Within r²SCAN, one helium atom introduced into the amorphous WSi2 structure (in one cell, at the most stable site, with nearby atoms Si 2.50, Si 2.50, Si 2.58, Si 2.59, Si 2.61, Si 2.62, Si 2.62, W 2.94, W 2.95, W 3.32, W 3.32, W 3.52 Å away, without zero-point energy) (remark: not checked against measurements; a learned potential made the glass) is found to have a solution energy at the most stable site per atom, relative to He gas of 1.27 eV.
one fluorine atom introduced into the amorphous W4N structure (not ZPE-corrected, lowest-energy site of one cell, surrounding W atoms at 2.11, 2.12 and 2.27 Å) was studied in r²SCAN (remark: not checked against measurements; a most stable site has a host atom moved to another place, and a lower one may have been missed; a learned potential made the glass), where its solution energy per atom at the energetically most favourable site, relative to F2(g) equals -2.31 eV.
one oxygen atom introduced into the amorphous TiN structure (not ZPE-corrected, lowest-energy site of one cell, surrounding Ti atoms at 1.94, 1.94 and 2.01 Å) was studied in PBEsol on rescaled r2SCAN geometries (remark: not checked against measurements; the glass itself settled at a site, which makes this unsure; a most stable site has a host atom moved to another place, and a lower one may have been missed; a learned potential made the glass), where its solution energy per atom at the energetically most favourable site, relative to spin-triplet O2(g) equals -4.97 eV.
an extra O atom in amorphous Ta36Si14N50 (in one cell, at the most stable site, with nearby atoms Ta 2.09, Ta 2.23, Ta 2.26, Ta 2.42 Å away, without zero-point energy) was studied in r²SCAN (remark: not checked against measurements; a cell of the glass isn't fully settled; a most stable site has a host atom moved to another place, and a lower one may have been missed; a learned potential made the glass), where its solution energy per atom at the energetically most favourable site, relative to spin-triplet O2(g) equals -4.46 eV.